DFT results

Compound	Space group	Functional	Calculated band gap [eV]
Am4O14TiZr3	R-3m	HSE06 hybrid DFT	2.95
AgCdCl5Cs2	Cmc2_1	HSE06 hybrid DFT	3.89
Al3Cu2HfPdZr2	Amm2	r2SCAN meta-GGA	0.00
Nb2Co5GaB2	P4/mbm	r2SCAN meta-GGA	0.00
Sc11Fe4Ga9	Cmmm	r2SCAN meta-GGA	0.00
CoCs2I5	I4mm	HSE06 hybrid DFT	0.40
C12H9GdN2O8	Cc	HSE06 hybrid DFT	3.14
Ni(UO2)2(AsO4)2·12H2O	P-1	HSE06 hybrid DFT	4.22